DFT results

PBEsol ΔSCF on r2SCAN+rVV10 geometries predicts that a surface Ru atom (bonded to H, 6 Al and 4 Ru, and to C of the adsorbate; 0.2 Å above the adsorbate-free surface's top heavy atom; one of 2 alike) beside reacted CoCp2 (split into C10H8Co (on Ru) and 2 × H (on Ru)) on bare (110) face of RuAl (θ = 1.00 nm⁻²) (remark: its lab check passed, but had no case like this; other products may be lower) has an E_B(Ru 3d5/2) − E_B(substrate Ru 3d5/2) of 0.41 eV.